Computed values

When spinel manganese thiochromite is calculated with r2SCAN, the electron density of states mass is 1.4 m_e, the effective density of conduction states at 300 K is 4.1e+19 per cm³, the distance to the next conduction band of its spin is 0.04 eV, the distance to the conduction bottom of the other spin is 0.18 eV, the hole mass is 3.3 m_e and the hole density of states mass is 11 m_e.

When dibromodichlorosilane (C2/c) is calculated with r²SCAN+rVV10, the electron density of states mass is 0.79 m_e, the effective density of conduction states at 300 K is 1.8e+19 per cm³, the distance to the next conduction band is 0.54 eV, the hole mass is 4.3 m_e, the hole density of states mass is 7.9 m_e and the effective density of valence states at 300 K is 5.6e+20 per cm³.